{"formula": "PbSn2MgS4", "sg": "P2/m", "xc": "DFT-r2SCAN", "volumetric mass density [g/cc]": 5.265, "mean NN distance [angstrom]": 2.799, "cell length a [angstrom]": 6.990, "lattice constant b [angstrom]": 4.041, "cell length c [angstrom]": 7.060, "interaxial angle β in the conventional cell [deg]": 109.2}